{"compound": "gaseous Te(NMe2)", "system": "name: (dimethylamido)tellurium", "method": "r2SCAN-D4//ωB97X-D3(BJ)", "remark": "not checked against measurements", "vertical ionization energy [eV]": 7.40, "adiabatic ionization energy [eV]": 7.45, "vertical electron affinity [eV]": 1.04, "adiabatic electron affinity [eV]": 1.52, "anion vertical detachment energy [eV]": 1.68}
{"compound": "gaseous WCl5(PMe3)", "system": "name: pentachloro(trimethylphosphine)tungsten", "method": "PBE0-D3(BJ)//ωB97X-D3(BJ)", "remark": "not checked against measurements", "vertical ionization energy [eV]": 7.84, "adiabatic ionization energy [eV]": 7.66, "vertical electron affinity [eV]": 2.74, "adiabatic electron affinity [eV]": 3.03, "anion vertical detachment energy [eV]": 3.29}
{"compound": "gaseous RuO2Br", "system": "name: bromodioxoruthenium", "method": "r2SCAN-D4//ωB97X-D3(BJ)", "remark": "not checked against measurements", "vertical ionization energy [eV]": 9.95, "vertical electron affinity [eV]": 2.75, "adiabatic electron affinity [eV]": 3.01, "anion vertical detachment energy [eV]": 3.10}
{"compound": "gaseous Ir(acac)(cod)", "system": "name: (acetylacetonato)(1,5-cyclooctadiene)iridium", "method": "B2GP-PLYP-D3(BJ)//ωB97X-D3(BJ)", "remark": "not checked against measurements", "vertical ionization energy [eV]": 7.15, "adiabatic ionization energy [eV]": 7.02, "adiabatic electron affinity [eV]": 0.18, "anion vertical detachment energy [eV]": 0.32}